According to HSE06@PBE, trigonal LiSbTe2 (space group P-3m1, No. 164) (-1% strain applied along the [0001] axis) has a theoretical direct band gap of 1.061 eV.